First-principles data

Calculations on hexagonal WC (space group P-6m2) (-1.2% uniaxial strain along [0001]) with MACE-MPA-0 (machine-learned potential) yield a strain-induced change in total energy of 3.531 meV per atom and a uniaxial stress σ (positive in tension) of -9.146 GPa.
With PET-OMAD-S (machine-learned potential), we obtain for alpha-hafnium metal (+4.5% [0001]/[11$\bar{2}$0] shear strain) a strain-induced change in total energy of 5.057 meV per atom and a shear component of the stress tensor of 1.655 GPa.
With PBEsol+D3, we obtain for ordered Ga$_{0.5}$Al$_{0.5}$P (space group #156) (ε$_{biax}$ = +2% in the (0001) plane, all other strains zero) a strain-induced change in total energy of 10.45 meV per atom and a mean in-plane stress (negative in compression) of 3.901 GPa.
With MACE-MPA-0 (machine-learned potential), we obtain for AlBP$_{2}$ (space group #160) (ε$_{biax}$ = -1.5% in the (11$\bar{2}$0) plane, all other strains zero) a strain-induced change in total energy of 4.786 meV per atom and a mean in-plane stress (negative in compression) of -3.266 GPa.
Calculations on germanium carbide (space group #166) (biaxial ε$_{∥}$ = -1.2%, (0001) plane) with GFN1-xTB (tight binding) yield a strain-induced change in total energy of 4.052 meV per atom and a mean in-plane stress (negative in compression) of -4.287 GPa.
Calculations on 2H-carborundum (space group #186) (uniaxial strain ε = +1.2% along [0001]) with revPBE yield a strain-induced change in total energy of 2.370 meV per atom and a uniaxial stress σ (positive in tension) of 5.972 GPa.
Calculations on ordered Sc$_{0.5}$In$_{0.5}$N (space group #160) (biaxial ε$_{∥}$ = +1.6%, (0001) plane) with LDA yield a strain-induced change in total energy of 6.476 meV per atom and a mean in-plane stress (negative in compression) of 4.396 GPa.
Calculations on L11 PtCu (ε$_{biax}$ = +3% in the (0001) plane, all other strains zero) with MEAM (force field) yield a strain-induced change in total energy of 35.22 meV per atom and a mean in-plane stress (negative in compression) of 12.35 GPa.
With PET-OMAD-S (machine-learned potential), we obtain for Sc2InN3 (space group I4/mmm) (-1.2% uniaxial strain along [001]) a strain-induced change in total energy of 1.450 meV per atom and a uniaxial stress σ (positive in tension) of -3.300 GPa.
Calculations on zinc(II) selenide (uniaxial strain ε = +1% along [111]) with r2SCAN yield a strain-induced change in total energy of 0.626 meV per atom and a uniaxial stress σ (positive in tension) of 0.954 GPa.
With PBEsol, we obtain for zinc-blende aluminium phosphide (space group #216) (ε$_{biax}$ = +2.4% in the (001) plane, all other strains zero) a strain-induced change in total energy of 13.54 meV per atom and a mean in-plane stress (negative in compression) of 4.234 GPa.
Calculations on ordered In$_{0.5}$Al$_{0.5}$N (space group #160) (biaxial ε$_{∥}$ = -1.6%, (0001) plane) with PET-OMAD-S (machine-learned potential) yield a strain-induced change in total energy of 6.785 meV per atom and a mean in-plane stress (negative in compression) of -5.423 GPa.
Calculations on D022 vanadium trialuminide (uniaxial strain ε = -1.6% along [110]) with MACE-MPA-0 (machine-learned potential) yield a strain-induced change in total energy of 3.327 meV per atom and a uniaxial stress σ (positive in tension) of -4.805 GPa.
Calculations on KO$_{3}$Br (space group #160) (biaxial ε$_{∥}$ = +2.4%, (0001) plane) with SevenNet-0 (machine-learned potential) yield a strain-induced change in total energy of 3.199 meV per atom and a mean in-plane stress (negative in compression) of 1.067 GPa.
Calculations on β-cristobalite silicon dioxide (space group #122) (biaxial ε$_{∥}$ = -1.5%, (110) plane) with PET-OMAD-S (machine-learned potential) yield a strain-induced change in total energy of 1.685 meV per atom and a mean in-plane stress (negative in compression) of -1.208 GPa.
With r²SCAN+rVV10, we obtain for CuAu-ordered Ga$_{0.5}$Al$_{0.5}$N (biaxial ε$_{∥}$ = +1%, (001) plane) a strain-induced change in total energy of 1.773 meV per atom and a mean in-plane stress (negative in compression) of 2.675 GPa.
With PET-MAD-S 1.6 (machine-learned potential), we obtain for zinc(II) oxide (biaxial ε$_{∥}$ = +3.6%, (0001) plane) a strain-induced change in total energy of 20.05 meV per atom and a mean in-plane stress (negative in compression) of 7.228 GPa.
With Tersoff (force field), we obtain for carbon (space group #227) (biaxial ε$_{∥}$ = +1%, (001) plane) a strain-induced change in total energy of 4.102 meV per atom and a mean in-plane stress (negative in compression) of 11.38 GPa.
With PW91, we obtain for ZrPtGe (space group #216) (uniaxial strain ε = -3% along [110]) a strain-induced change in total energy of 9.125 meV per atom and a uniaxial stress σ (positive in tension) of -4.765 GPa.
With PET-OMat-S+D3(BJ) (machine-learned potential), we obtain for delafossite CuGaO2 (space group R-3m) (+2.4% uniaxial strain along [0001]) a strain-induced change in total energy of 8.024 meV per atom and a uniaxial stress σ (positive in tension) of 9.553 GPa.
Calculations on SiGe (space group P-6m2) (-3.6% biaxial strain in the (10-10) plane, other dimensions held) with SevenNet-l3i5 (machine-learned potential) yield a strain-induced change in total energy of 32.31 meV per atom and a mean in-plane stress (negative in compression) of -7.085 GPa.
Calculations on CaAlSiH (space group #156) (biaxial ε$_{∥}$ = -1%, (0001) plane) with PBEsol+D3 yield a strain-induced change in total energy of 1.986 meV per atom and a mean in-plane stress (negative in compression) of -1.880 GPa.
With MACE-MPA-0 (machine-learned potential), we obtain for beta-brass (CuZn) (biaxial ε$_{∥}$ = +2%, (111) plane) a strain-induced change in total energy of 7.720 meV per atom and a mean in-plane stress (negative in compression) of 4.574 GPa.
Calculations on LiC (space group #71) (ε$_{biax}$ = +1.6% in the (001) plane, all other strains zero) with PBEsol yield a strain-induced change in total energy of 2.141 meV per atom and a mean in-plane stress (negative in compression) of 1.996 GPa.
Calculations on zinc-blende cadmium(II) selenide (biaxial ε$_{∥}$ = -1%, (001) plane) with bond-order (force field) yield a strain-induced change in total energy of 1.267 meV per atom and a mean in-plane stress (negative in compression) of -0.713 GPa.
With PET-OMat-S (machine-learned potential), we obtain for AlB2-type scandium diboride (+0.75% [11$\bar{2}$0]/[1$\bar{1}$00] shear strain) a strain-induced change in total energy of 0.415 meV per atom and a shear component of the stress tensor of 1.736 GPa.
With PBEsol, we obtain for fluorite-type strontium dichloride (uniaxial strain ε = -4.5% along [111]) a strain-induced change in total energy of 5.433 meV per atom and a uniaxial stress σ (positive in tension) of -1.364 GPa.
Calculations on CaGaSiH (space group P3m1) (+3% biaxial strain in the (0001) plane) with r2SCAN yield a strain-induced change in total energy of 17.36 meV per atom and a mean in-plane stress (negative in compression) of 5.168 GPa.
Calculations on cubic niobium(IV) carbide (biaxial ε$_{∥}$ = -0.8%, (111) plane) with PET-OMat-S (machine-learned potential) yield a strain-induced change in total energy of 2.188 meV per atom and a mean in-plane stress (negative in compression) of -3.765 GPa.
Calculations on ordered Mg$_{0.75}$Zn$_{0.25}$O (space group #221) (biaxial ε$_{∥}$ = -1%, (001) plane) with r2SCAN yield a strain-induced change in total energy of 2.336 meV per atom and a mean in-plane stress (negative in compression) of -3.586 GPa.
With optB88-vdW, we obtain for zinc-blende boron monoarsenide (uniaxial strain ε = -2.25% along [110]) a strain-induced change in total energy of 6.735 meV per atom and a uniaxial stress σ (positive in tension) of -6.929 GPa.
Calculations on Ag (space group Fm-3m) (+4.5% shear strain between [001] and [110]) with PBE+SOC (remark: doubtful) yield a strain-induced change in total energy of 3.189 meV per atom.